Formula & Space group & System & Functional & Result \\
\hline
Bi4O4Se3 & No. 38 & (011) surface & r2SCAN+rVV10 & surface energy per unit area 0.64 J m⁻² \\
V2In2C & P-3m1 & - & DFT-r2SCAN & mass density 7.27 g/cc; E_compound − E_competing phases 114 meV/atom; energy of cohesion 4.59 eV/atom; electronic density of states at the Fermi level N(EF) 0.47 per eV per atom \\
CsIr2Si7Sr2 & No. 63 & - & DFT-r2SCAN & mass density 5.82 g/cc; E_compound − E_competing phases 58 meV/atom; energy of cohesion 4.77 eV/atom; electronic density of states at the Fermi level N(EF) 0.31 per eV per atom \\
MgRu3Os3Al2Si7 & P-1 & - & r2SCAN+rVV10 & atomic volume 14.0 A^3/atom \\
Ba3OSi & No. 185 & - & DFT-HSE06 & atomic volume 30.8 A^3/atom \\
CaCuGa & No. 62 & - & DFT-r2SCAN & net magnetization 0.00 Bohr magnetons per atom \\
Mo3S16Se8W5 & No. 5 & - & HSE06+D3 & calculated direct gap Eg^dir 1.81 eV; calculated band-gap energy (incl. SOC) 1.74 eV; mass density 5.64 g/cc; E_compound − E_competing phases 61 meV/atom \\
β-gallium(III) selenide & - & - & r2SCAN+rVV10 & net magnetization 0.00 Bohr magnetons per atom \\